First-principles data

Q: What does scalar-relativistic r²SCAN give for an isolated system of one neutral helium atom and one neutral manganese atom (screened-to-unscreened ratio of the internuclear potential, for the lowest state found) (remark: not checked against measurements)?
A: The screening function at an interatomic distance of 0.6 Å is 0.0612, the screening function at an interatomic distance of 0.7 Å is 0.0445, the screening function at an interatomic distance of 0.8 Å is 0.0324, the screening function at an interatomic distance of 0.9 Å is 0.0234, the screening function at an interatomic distance of 1 Å is 0.0170 and the screening function at an interatomic distance of 1.1 Å is 0.0126.

Task: estimate the LDA on r²SCAN+rVV10 geometries result for a slab model of the orthorhombic Pca21 Hf0.5Zr0.5O2 (111) surface (free-standing, 8 cation layers) (polar axis c, Hf and Zr in alternate planes, in-plane lattice relaxed, with areas as cut, bare) (remark: not checked against measurements).
Answer: energy of the parent bulk crystal relative to the bulk monoclinic (P21/c) phase 43.3 meV per cation and electron potential energy in vacuum outside the positive polar surface minus that outside the negative one -3.01 eV

Task: estimate the harmonic transition-state theory on r²SCAN+rVV10//rev-vdW-DF2 result for CH2CC(O)CHCCC* → CHCC(O)CHCCC* + H* on Ir(211) (remark: the same calculation in rev-vdW-DF2 missed its lab check on barriers).
Answer: 200 °C forward rate constant, log10(k/s⁻¹) 5.6, 300 °C forward rate constant, log10(k/s⁻¹) 7.0, 400 °C forward rate constant, log10(k/s⁻¹) 7.9 and log10 of the reverse rate constant in s⁻¹ at 300 °C, per site at unit coverages 3.7

Q: What does vdW-DF2 give for HCOOH adsorbed on the Mo(110)(2×1)-O surface with O in threefold hollows at 1/2 ML (coverage 0.89 per nm², reacted: split into CHO2 (on Mo) and H (on O), 1 O-H bond opened) (remark: not checked against measurements; other products may be lower)?
A: The energy change on reactive adsorption of the gas-phase molecule (negative if exothermic) is -1.19 eV.

Task: estimate the r²SCAN on HSE06 geometries result for the vacancy-H pair (V_Si–H_i) in α-quartz silicon dioxide (charge 0, spin 1/2, about C1 symmetry, nucleus: Si with 4 O at 1.60 to 1.61 Å, 4.09 Å from the atom with the most spin).
Answer: net spin within the atom's Voronoi cell 0.000 electrons

Task: estimate the r²SCAN with semicore states result for an O atom (bonded to 4 In at 2.08 to 2.34 Å) in a-InZnO (In:Zn = 5:1) (undefected host, quenched structure no. 2) (remark: such values missed their lab check; a learned potential made the glass).
Answer: oxygen-17 quadrupolar coupling C_Q 2.60 MHz

Q: What does RPBE on r²SCAN+rVV10 geometries give for a T-phase (P4mm) BaTiO3 (001) layer between two grounded Al (001) contacts (17 cation planes thick, ending in TiO2, fcc Al strained to fit the film, abrupt single-domain model) (remark: not checked against measurements; carriers spilled into the film in r2SCAN+rVV10, so barriers and fields reflect a pinned band edge, not the interface)?
A: The normal component of the electric field within the film (negative if directed against the polarisation) is 0.0 MV/cm.

Task: estimate the DFT (r2SCAN) result for the Mg-Li pair (Mg_Zn–Li_i) in wurtzite zinc(II) oxide (P6_3mc) (defect charge of +1).
Answer: Bader charge on a single O atom at 0.1 Å from the defect centre -1.40 e, Bader charge on a single Zn atom at 2.0 Å from the defect centre 1.24 e, Zn Bader charge (mean of 2 atoms, 2.1 Å from defect centre) 1.25 e, O Bader charge (mean of 4 atoms, 3.1 Å from defect centre) -1.30 e, O Bader charge (mean of 3 atoms, 3.2 Å from defect centre) -1.35 e and Zn Bader charge (mean of 3 atoms, 3.9 Å from defect centre) 1.25 e

Q: What does PBE0-D3(BJ)//ωB97X-D3(BJ) give for the reaction GeF4(OH2)(g) + e⁻ → GeF3(OH2)(g) + F⁻(g) (remark: not checked against measurements)?
A: The minimum energy thermochemically required for the reaction at 0 K is 1.78 eV.

Q: What does hybrid DFT (HSE06) give for Na2Li5Sn4 (R-3m) (relaxed using the r2SCAN functional)?
A: The (ρ₀λ)_a, constant mean free path is 25.1 ×10⁻¹⁶ Ω m², the c-axis ρ₀λ figure of merit in the constant-mean-free-path approximation is 506 ×10⁻¹⁶ Ω m² and the product of bulk resistivity and electron mean free path ρ_0λ (constant λ, conductivity averaged over directions) is 36.7 ×10⁻¹⁶ Ω m².

Task: estimate the r²SCAN ΔSCF on r²SCAN+rVV10 geometries result for an amorphous HfO2 surface with OH at an areal density of 6.7 nm⁻² (remark: its lab check passed, but had no case like this; one small patch, and a learned potential made the glass).
Answer: oxygen 1s ionisation energy (interior line, approx. 6 Å below the surface, relative to vacuum, calibrated against a single measured line) 534.35 eV

Task: estimate the r²SCAN-D4//ωB97X-D3(BJ) result for gaseous RhMe(CO) (name: carbonyl(methyl)rhodium) (remark: not checked against measurements).
Answer: vertical IP 7.91 eV, adiabatic ionization energy (AIE) 7.89 eV, electron affinity (vertical) 0.49 eV, adiabatic EA 1.29 eV and vertical detachment energy of the anion 2.04 eV